When methoxo(methyl)bis(methylcyclopentadienyl)hafnium adsorbed on a full inhibitor layer of bis(dimethylamino)dimethylsilane (bound by SiMe2(NMe2)2 → SiC4H12N* + C2H6N*; 1.3 per nm²), less one molecule per cell, on clean W(110) surface (1.48 nm² of surface per supercell) is calculated with r2SCAN+rVV10, the shortest distance from the molecule's C to the surface's W is 2.28 Å, the shortest distance from the molecule's O to the surface's W is 2.13 Å, the shortest distance from the molecule's Hf to the surface's W is 2.85 Å, the height of the precursor's Hf above the undisturbed layer's top heavy atom is -0.9 Å and the net Bader charge of the adsorbed molecule is -1.08 e.